First-principles data

Formula; Symmetry; System; Functional; Remark; Result
rhombohedral BeCdZn2S4; R3m; (0001) in-plane biaxial strain of +3%; r²SCAN; -; static dielectric constant κ 10
tetragonal Ba3BeN2O; P4/mmm; -; HSE; doubtful; harmonic mean of the directional hole effective masses 0.858 mₑ
tetragonal Mg2ZnO3; I4/mmm; -2.4% [110] uniaxial strain; DFT-LDA; -; calculated lowest direct band-gap energy E_dir 3.403 eV
triclinic RbScGeBr5Cl; P1; -; PET-OMat-S (machine-learned potential); -; volume per atom 37 Å3/atom